Within DFT-LDA, SrZn₃Al₂ [No. 65] is found to have a calculated bandgap energy of 0.00 eV.

InAlSb₂ [No. 33] was studied in r2SCAN+rVV10, where its ΔHf equals -0.21 eV/atom.

Rb₂Ba₂SeS₂ [No. 166] was studied in hybrid DFT (HSE06), where its calculated Eg^dir equals 3.31 eV, its calculated band-gap energy (incl. SOC) equals 3.17 eV, its density equals 3.89 g/cm3 and its decomposition energy ΔEd (compound minus competing phases) equals 102 meV atom⁻¹.

Within HSE06+D3, CaIn₂Te₂Se₂ [No. 166] is found to have a V/N of 31.6 Å³ per atom.

KCuGeP₂ [No. 119] was studied in DFT (r2SCAN), where its V/N equals 20.9 Å³ per atom.

Within r2SCAN+rVV10, GaSeI [Pca21] is found to have a shear modulus G of 11 GPa and a Young's modulus of 27 GPa.

Within r2SCAN+rVV10, the CaMg₄Te₅ (101̄7) surface [No. 166] is found to have a surface energy σ of 0.45 J/m2.

1T-Ta2CS2 [P-3m1] was studied in r2SCAN+rVV10, where its barrier height for layer gliding equals 1.64 meV/Å^2 and its energy barrier for interlayer sliding at the more resistant gap if two exist equals 1.64 meV/Å^2.

Bi₄TiS₈ [No. 216] was studied in DFT (r2SCAN), where its density equals 5.18 g/cm3, its decomposition energy ΔEd (compound minus competing phases) equals 68 meV atom⁻¹ and its cohesive energy of the solid equals 3.49 eV/atom.

Mg₂₄HgZn₇O₃₂ [No. 123] was studied in DFT (r2SCAN), where its density equals 4.75 g/cm3.

MgAl₂SnP₄ [No. 82] was studied in the study of doping limits (r2SCAN, against HSE06's band edges), where its p-type Fermi-level pinning energy above the valence-band maximum equals 1.09 eV, its n-type dopability limit below the conduction-band minimum (CBM) equals 0.45 eV and its lower of the two doping limits, each measured into the gap from its band edge equals 0.45 eV.

Hf₃Co₂CuInSb₂ [No. 44] was studied in DFT (r2SCAN), where its bulk modulus B0 equals 137 GPa.

The (102) surface of LiCu2SbS4 [I-42m] was studied in r2SCAN+rVV10, where its surface energy σ equals 0.58 J/m2.

K3Pd8Hg [R3m] was studied in BEEF-vdW, where its density equals 7.51 g/cm3 and its N(EF) equals 0.90 per eV per atom.

KNaNi₂Rh₂AlSi₃ [No. 129] was studied in r2SCAN+rVV10, where its shear modulus G equals 21 GPa and its Young's modulus equals 52 GPa.

Within DFT (r2SCAN), K₃BaTa₂W₂O₁₂ [No. 224] is found to have a ΔHf of -2.69 eV/atom.